DFT results

| Formula | Space group | System | experiment | Theory | Incompressibility [GPa] |
|---|---|---|---|---|---|
| tetragonal TaW2Ru2 | I4/mmm | - | - | MACE-MPA-0 (machine-learned potential) | 257 |
| rhombohedral bismuth | R-3m | - | bulk modulus = 31.3 GPa (cast) | DFT-PBEsol | 39 |
| AgLa2 | P4/mmm | - | - | DFT-HSE06 | 35 |
| tetragonal CuGa3P2Se2 | P-4m2 | - | - | DFT-PBEsol | 78 |
| V2Ag3 | I4/mmm | - | - | DFT-PBEsol | 155 |
| rhombohedral W3Fe | R-3m | - | - | PET-OMat-S (machine-learned potential) | 241 |
| orthorhombic TiFeMo | Imma | - | - | PET-OMat-S (machine-learned potential) | 182 |
| cubic gallium nitride | - | at 12 GPa | GaN (wurtzite, P63mc) at ambient pressure: bulk modulus = 195 GPa | PET-OMAD-S (machine-learned potential) | 233 |
| cubic ZrIrCuIn | F-43m | - | - | DFT-PBEsol | 170 |
| tetragonal Sr2Ir2InSi | P4mm | - | - | PET-OMat-S (machine-learned potential) | 45 |
| monoclinic Al4SeS5 | Cm | - | - | PET-MAD-S 1.6+D3(BJ) (machine-learned potential) | 47 |
| orthorhombic Fe4Pd3Pt | C222 | - | - | DFT-PBEsol | 203 |
| rhombohedral CdZn3O4 | R-3m | - | - | MACE-MPA-0+D3(BJ) (machine-learned potential) | 173 |
| trigonal Ga3PAsSb | P3m1 | - | - | PET-MAD-S 1.6 (machine-learned potential) | 62 |
| tetragonal AuPd2 | I4/mmm | - | - | DFT-PBEsol | 194 |
| tetragonal Ca2CuO4 | I4/mmm | - | - | DFT-PBEsol | 133 |
| tetragonal Pd4AgAl5 | P4/mmm | - | - | PET-OMat-S (machine-learned potential) | 132 |
| Ta2MoN3 | R32 | - | - | DFT-PBEsol | 366 |
| tetragonal CsKS | P4/nmm | - | - | DFT-PBEsol | 18 |
| tetragonal BaPdGaSi2 | I4mm | - | - | DFT-HSE06 | 74 |
| rhombohedral HgZnSeTe | R3m | - | - | DFT-PBEsol | 48 |
| tetragonal Y2NiAuC | P4/mmm | - | - | DFT-HSE06 | 115 |
| trigonal NaLi2ScP2 | P-3m1 | - | - | DFT-PBEsol | 38 |
| Mo3WN8 | P-6m2 | - | - | DFT-PBEsol | 360 |
| tetragonal Na2ZnO2 | I4/mmm | - | - | DFT-PBEsol | 49 |
| rhombohedral FrRuF6 | R-3 | - | - | DFT-PBEsol | 8 |
| tetragonal ScZr2 | I4/mmm | - | - | MACE-MPA-0 (machine-learned potential) | 61 |
| tetragonal Nb2Mo2VCr3C4 | I4mm | - | - | DFT-PBEsol | 284 |
| trigonal TiAs2O6ClF | P3 | - | - | SevenNet-l3i5+D3(BJ) (machine-learned potential) | 16 |
| rhombohedral Pb3Sn2S4Se | R3m | - | - | DFT-PBEsol | 59 |
| Zr2ZnIn | Pmmm | - | - | DFT-PBEsol | 107 |
| monoclinic InWN3 | P21/m | - | - | DFT-PBEsol | 93 |